DFT results

Within r²SCAN, Mg14InGa [P4/mmm] is found to have an incompressibility of 42 GPa. Within r²SCAN+rVV10, CsBiCdTe3 [Cmcm] is found to have a nearest-neighbour Cd–Te distance of 2.81 angstrom, a nearest-neighbour Bi–Te distance of 3.15 angstrom and a nearest-neighbour Cs–Te distance of 3.83 angstrom.